Simulation summary

reaction NbBr5* → NbBr4* + Br* on Si-terminated NbSi2(10-12) precovered with 3.3 N(CH3)2 per nm², surface cell area 1.53 nm² | rev-vdW-DF2 (remark: the saddle has no imaginary mode on a rigid slab; the search may have missed a lower arrangement of the layer) | Nb-Br distance in the transition state (breaking bond): 3.15 Å | net Bader charge on the adsorbate in the transition state: -1.14 e